First-principles data

Compound & Space group & Case & Method & Remark & Result \\
\hline
amorphous phase of Sc$_2$O$_3$ & - & reaction Sc-O + H2O → Sc-OH + H-O of one molecule with one Sc-O bond, mean over 3 typical bonds & rev-vdW-DF2 on r²SCAN+rVV10 geometries & the same calculation in r2SCAN+rVV10 missed its lab check on reaction energies; a learned potential made the glass; the search is unsure in glasses with a metal; many such bonds gave no path; at some sites the attacked bond doesn't fully break & energy of reaction from the separated gas molecule and glass, negative when energetically favored 1.30 eV \\
Ru2Al3 & I4/mmm & r2SCAN structure & PBEsol + Boltzmann transport with a constant relaxation time & the same calculation in r2SCAN missed its lab check on Hall coefficients for a constant mean free path; so anisotropic that a polycrystal's value can lie far from the mean & weak-field ordinary Hall coefficient at 295 K with the magnetic field along the a axis 4.12 ×10⁻¹⁰ m³/C; ordinary Hall coefficient R$_0$ in the low-field limit (T = 295 K, H ∥ c, negative for electrons) 2.96 ×10⁻¹⁰ m³/C; orientationally averaged weak-field ordinary Hall coefficient at 295 K 3.74 ×10⁻¹⁰ m³/C \\
gas-phase reaction Sn(vinyl)Cl3 → SnHCl3 + C2H2 & - & - & ωB97M(2)//PBE0-D3(BJ) & not checked against measurements & ΔrH(298 K) 169.7 kJ/mol \\
thermal ALD of Mo on Mo(110) using MoOCl$_3$ and B$_2$H$_6$ & - & doses: 10 Pa for 2 s then 100 Pa for 10 s, with 5 s purges & a mean-field microkinetic model on RPBE//rev-vdW-DF2 (worse than guessing on published processes) & this model missed its lab check; self-limited growth & net growth per cycle of molybdenum at a deposition temperature of 200 °C 18 atoms/nm²; net growth per cycle of molybdenum at a deposition temperature of 300 °C 19 atoms/nm²; net growth per cycle of molybdenum at a deposition temperature of 400 °C 17 atoms/nm² \\
reaction of [Zn(H$_2$O)$_6$]²⁺ with C$_3$H$_4$N$_2$ in water to give [Zn(C$_3$H$_4$N$_2$)(H$_2$O)$_5$]²⁺ and H$_2$O & - & ligand, in any protonation state: pyrazole & PBE0-D3(BJ)/SMD//B3LYP-D4 with no outer waters & the same calculation in ωB97M-V/SMD missed its lab check; the method's mean absolute error on like measurements is 8.8 log units & base-10 logarithm of the binding constant K at 25 °C 2.3 \\
Chevrel-phase NaMo$_6$Se$_8$ & - & r2SCAN structure & PBEsol & - & ballistic conductance per unit area across the (0001) plane 0.130 ×10¹⁵ S/m²; ballistic conductance per unit area across the (10-10) plane 0.184 ×10¹⁵ S/m²; ballistic conductance per unit area across the (11-20) plane 0.177 ×10¹⁵ S/m²; ballistic conductance per unit area across the (10-11) plane 0.160 ×10¹⁵ S/m² \\
the reaction NH3* + O* → NH2* + OH* on Si-terminated C49-TiSi2(021) (axes a < c < b) & - & - & rev-vdW-DF2 & this method missed its lab check & barrier height from the separately adsorbed reactants 0.29 eV \\
β-trisilicon tetranitride & - & hydrogen-titanium pair (H$_\text{i}$–Ti$_\text{Si}$), charge -2, spin 1/2, about Cs symmetry, nucleus: N with 2 Si at 1.69 Å and 1 Ti at 2.07 Å, 2.07 Å from the atom with the most spin & HSE06 & - & isotropic hyperfine parameter A$_{iso}$ of ¹⁴N -5.75 MHz; ¹⁴N anisotropic hyperfine constant b (A∥ = a + 2b) -0.53 MHz; ¹⁴N nuclear quadrupole coupling constant 1.41 MHz; η 0.89; net unpaired spin inside the atomic Voronoi polyhedron 0.020 electrons; net s-electron spin within the atom's projector augmented-wave sphere -0.002 electrons \\